[DFT (r2SCAN)] SrCa2Zn2Si2 (R-3m), (11-20) surface, 4.2 Å film: mean NN distance = 2.646 Å, height difference between the highest and lowest nuclei in the film = 2.191 Å, shortest nearest-neighbor distance = 2.347 Å
[hybrid DFT (HSE06)] monoclinic ordered Ag2Si0.5Ge0.5S3 (Cm, monoclinic): average nearest-neighbor distance around Ge (CN = 4) = 2.241 Å, average nearest-neighbor distance around Si (CN = 4) = 2.145 Å
[DFT (r2SCAN)] tetragonal MgTi2Pd9 intermetallic (P4/mmm, tetragonal), Pd(Mg)^{0}, 48-atom supercell, elemental reference states (remark: doubtful): ΔE_f = 1.95 eV
[DFT-LDA] orthorhombic scandium tantalum germanide Sc20TaGe11 (Amm2, orthorhombic): mean density of states in a window of roughly ±0.4 eV centred on E_F = 0.777 states/eV per atom
[DFT (r2SCAN)] trigonal MgY2Rh3 intermetallic (P-3m1, trigonal): formation enthalpy = -0.78 eV atom⁻¹
[DFT-LDA] triclinic LaAg9Zn3 intermetallic (P-1, triclinic), Mg(Ag) (10-fold site), 1 out of 18 (remark: doubtful: it includes the strain energy of another functional's geometry): energy of substitution = -0.31 eV
[hybrid DFT (HSE06)] tetragonal strontium magnesium rhodium germanide SrMgRh2Ge2 (P4mm, tetragonal), Ga(Ge) (site 1 of 2), 1 out of 8: mean density of states in a window of roughly ±0.4 eV centred on E_F = 0.305 states/eV per atom
[DFT (PBEsol)] Pt2Ni12Si7 (P-6): formation enthalpy = -0.60 eV atom⁻¹